SrAg₂SbAs(1 0 0) slab in P4/nmm, tetragonal, 4.6 Å thick film by MS1 (remark: doubtful) → average DOS within approximately ±0.2 eV of the Fermi level 0.491 states/eV per atom
Zr2Pt2Ga in C2/c, (100) surface, 8.8 Å film by r2SCAN → average DOS within approximately ±0.2 eV of the Fermi level 0.619 states/eV per atom
TaRh₃(0001) slab in R3̄m, rhombohedral, 17.7 Å thick film by HSE06 → average DOS within approximately ±0.2 eV of the Fermi level 0.554 states/eV per atom
ScMnRuSi₂ in I4̄m2, tetragonal by HSE06 → average DOS within approximately ±0.2 eV of the Fermi level 0.267 states/eV per atom, spin polarization ratio near the Fermi energy 14.26 %, maximum local spin moment 3.515 μ_B
HfZr₂C₃, (10-10) film, approximately 11 Å thick, {211} in cubic notation by r2SCAN → average DOS within approximately ±0.2 eV of the Fermi level 0.410 states/eV per atom
LaPdAgSn₂(1 0 0) slab in P4/nmm, tetragonal, 9.1 Å thick film by PBEsol → average DOS within approximately ±0.2 eV of the Fermi level 0.671 states/eV per atom
TiNi2Sn in Fm-3m, (110) surface, 8.5 Å film by PBEsol (remark: doubtful) → average DOS within approximately ±0.2 eV of the Fermi level 0.872 states/eV per atom
YAu3Ga2 in C2/m, (001) surface, 12.7 Å film by LDA → average DOS within approximately ±0.2 eV of the Fermi level 0.457 states/eV per atom
Ca₃PdIn₃Ge₂(101̄0) slab in P6̄2m, hexagonal, 6.3 Å thick film by PBEsol → average DOS within approximately ±0.2 eV of the Fermi level 0.905 states/eV per atom
BaCu4As2 in R-3m, (10-10) surface, 3.6 Å film by HSE06 → average DOS within approximately ±0.2 eV of the Fermi level 0.244 states/eV per atom
Zr5RuCo4 in P4/mmm, (101) surface, 9.3 Å film by HSE06 → average DOS within approximately ±0.2 eV of the Fermi level 0.478 states/eV per atom, spin polarization ratio near the Fermi energy 17.15 %, maximum local spin moment 1.812 μ_B
Sr₃ZnIn(0 0 1) slab in Cmcm, orthorhombic, 8.5 Å thick film by PBEsol → average DOS within approximately ±0.2 eV of the Fermi level 0.821 states/eV per atom
FeNi₅ in Cmmm, orthorhombic by LDA → average DOS within approximately ±0.2 eV of the Fermi level 0.991 states/eV per atom, spin polarization ratio near the Fermi energy -67.83 %, maximum local spin moment 2.763 μ_B
Mn3Co4Ga in I4/mmm by HSEsol → average DOS within approximately ±0.2 eV of the Fermi level 0.309 states/eV per atom, spin polarization ratio near the Fermi energy -23.19 %, maximum local spin moment 3.614 μ_B
LaRhGe in I41md, (110) surface, 7.6 Å film by r2SCAN+SOC → average DOS within approximately ±0.2 eV of the Fermi level 0.625 states/eV per atom
BaPd2Ag4 in I4/mmm by HSE06 → average DOS within approximately ±0.2 eV of the Fermi level 0.238 states/eV per atom
Mg₃Ga(1 1 1) slab in Pm3̄m, cubic, 12.4 Å thick film by v2-sregTM (remark: doubtful) → average DOS within approximately ±0.2 eV of the Fermi level 0.405 states/eV per atom
Ba₂TiMnSe₆, (10-10) film, about 12 Å thick, with sulfur in place of the outermost selenium by r2SCAN → average DOS within approximately ±0.2 eV of the Fermi level 0.195 states/eV per atom, spin polarization ratio near the Fermi energy 11.90 %, maximum local spin moment 3.108 μ_B
TaNb₂C₂ in R3̄m, rhombohedral by PBEsol → average DOS within approximately ±0.2 eV of the Fermi level 0.375 states/eV per atom, isotropic shear modulus μ (Hill approximation) 141.7 GPa, modulus of elasticity (Hill average) 360.9 GPa, elastic stiffness constant C11 491.4 GPa, elastic stiffness constant C12 117.6 GPa, elastic stiffness constant C13 179.0 GPa
Ta₂Si(1 0 0) slab in Pnma, orthorhombic, 6.7 Å thick film by r2SCAN → average DOS within approximately ±0.2 eV of the Fermi level 0.682 states/eV per atom
Sc₂N(112̄0) slab in R3̄m, rhombohedral, 9.6 Å thick film by HSE06 → average DOS within approximately ±0.2 eV of the Fermi level 0.657 states/eV per atom
Ti3MoC4 in C2/m, (010) surface, 7.6 Å film by BEEF-vdW → average DOS within approximately ±0.2 eV of the Fermi level 0.379 states/eV per atom
NiFe, (110) film, film thickness ~10 Å, {110}-oriented with respect to the parent cubic axes, Mn in place of the outermost Fe by HSE06 (remark: doubtful: the cells may be in different spin or electronic states, so their differences needn't come from the stated change) → average DOS within approximately ±0.2 eV of the Fermi level 0.246 states/eV per atom, spin polarization ratio near the Fermi energy -6.28 %
NbSn2S4Se2 in C2/m, sheet, 2 layers by r2SCAN+D3(BJ) → average DOS within approximately ±0.2 eV of the Fermi level 0.219 states/eV per atom
TaRh5Ga4 in P4/mmm, (110) surface, 6.2 Å film by HSE06 (remark: doubtful) → average DOS within approximately ±0.2 eV of the Fermi level 0.429 states/eV per atom
Pd₂Cu in I4/mmm, tetragonal by HSE06 → average DOS within approximately ±0.2 eV of the Fermi level 0.441 states/eV per atom, average Fermi velocity 6.915 10⁵ m/s
TaSnPtS6 in Cm, sheet, 1 layer by HSE06 → average DOS within approximately ±0.2 eV of the Fermi level 0.281 states/eV per atom
Ti₅IrGa₂(1 0 0) slab in I4/mmm, tetragonal, 11.3 Å thick film by r2SCAN+D3(BJ) → average DOS within approximately ±0.2 eV of the Fermi level 0.981 states/eV per atom
CrP2, (100) film, about 7 Å thick, with W for the outermost Cr by PBEsol → average DOS within approximately ±0.2 eV of the Fermi level 0.553 states/eV per atom
WRh₃(1 0 0) slab in I4/mmm, tetragonal, 7.6 Å thick film by SOGGA → average DOS within approximately ±0.2 eV of the Fermi level 1.027 states/eV per atom
VRuGa in I4mm, (110) surface, 10.6 Å film by LDA → average DOS within approximately ±0.2 eV of the Fermi level 0.780 states/eV per atom
MoPd₈(1 1 0) slab in I4/mmm, tetragonal, 11.6 Å thick film by TM → average DOS within approximately ±0.2 eV of the Fermi level 0.956 states/eV per atom